Simulation summary

Task: estimate the DFT-PBEsol result for tetragonal Ag1 Li3 (I4/mmm, #139).
Answer: electronic DOS in a window of about ±0.2 eV centered on the Fermi energy 0.364 states/eV per atom, modulus of rigidity (Hill average) 11.38 GPa, E_Hill 30.14 GPa, elastic constant C11 38.46 GPa, elastic constant C12 20.07 GPa and elastic constant C13 26.83 GPa